Calculated properties

the reaction Ni(CH3CH(CH3)NC(CH3)NC(CH3)CH3)(iPr-amd)* → Ni(iPr-amd)* + CH3CH(CH3)NC(CH3)NC(CH3)CH3* on Al-terminated Ni2Al3(10-11) (iPr-amd: N,N'-diisopropylacetamidinate) was studied in optB88-vdW//rev-vdW-DF2 (remark: the same calculation in rev-vdW-DF2 missed its lab check; the saddle has no imaginary mode on a rigid slab), where its activation energy from the adsorbed reactant equals 0.51 eV. Within DD-PBE0 on HSE06 geometries, Sr on Ga's site in beta-Ga2O3 (space group C2/m) (charge +2, spin 3/2, on the Ga site with 6 O at a mean 2.00 Å, about Cs symmetry) (remark: a lower, rearranged state exists; a state with opposed spins is lower; the ground state is unsure) is found to have a total net spin on gallium atoms of -0.05 electrons, a total net spin on oxygen atoms of 3.04 electrons and a total net spin on strontium atoms of 0.02 electrons.